Calculated properties

amorphous In-Zn oxide (In:Zn = 5:1), O atom (neighbours In at 2.11 Å (which has 5 O), In at 2.12 Å (5 O), In at 2.23 Å (6 O), In at 2.27 Å (6 O); 3.8 Å from the defect) at an O vacancy (charge +2; the missing O was bonded to 3 In; nearest metals In at 1.9 Å, In at 2.1 Å, In at 3.0 Å, In at 3.6 Å and In at 3.7 Å) / HSE06 on r²SCAN geometries (remark: such values missed their lab check; a learned potential made the glass; includes a lasting rearrangement of the glass) / quadrupole coupling C_Q of ¹⁷O 4.13 MHz / field-gradient asymmetry η 0.66
gaseous CF3CF=CHF, name: (Z)-1,2,3,3,3-pentafluoropropene / binary-encounter-Bethe (BEB) theory on G0W0 levels//ωB97X-D3(BJ) (remark: this method missed its lab check) / peak total electron-impact ionization cross section 10.7 Å²
wurtzite AlN (space group P63mc, No. 186), Mg–C defect pair (MgAl–CN), charge +1, spin 1/2, about C1 symmetry, nucleus: Al with 3 N at 1.86 to 1.88 Å and 1 C at 1.93 Å, 1.93 Å from the atom with the most spin / DD-PBE0 on HSE06 geometries (remark: this charge is never the stable one) / quadrupole coupling eQVzz/h of ²⁷Al 5.61 MHz / net spin on the atom (in its Voronoi cell) 0.006 electrons
a-GeO2, reaction Ge-O + HBr → Ge-Br + H-O of one molecule with one Ge-O bond, one scissile bond of 1.74 Å selected for a low-lying transition state, with 4 O around the target Ge and 2 Ge around the leaving O, whose other bond is at 131° to it / PBE0-D3(BJ) on r²SCAN+rVV10 geometries (remark: a learned potential made the glass) / theoretical gap of the cell at Γ (before the molecule comes) 5.71 eV / theoretical gap of the cell at Γ (with the molecule beside it, before it reacts) 4.63 eV